compound; case; method; remark; harmonic wavenumber [cm-1]; harmonic wavenumber with D in place of H [cm-1]
α-cristobalite SiO2(101) with 4.9 single silanols per nm²; band of the bend of OH bonded to Hf and Zr (one mode per cell) at the reacting site after the step Zr-O-H* + Hf(NMe2)4 → Zr-O-Hf(NMe2)3* + HNMe2 (earlier: ZrCl4 binds at O-H and loses Cl as HCl, then H2O replaces the grafted group's Cl with OH, releasing HCl (three times)), 1.6 nm² cell; r²SCAN+rVV10; "such values missed their lab check in r2SCAN+rVV10; the product may have lower forms"; 494; 382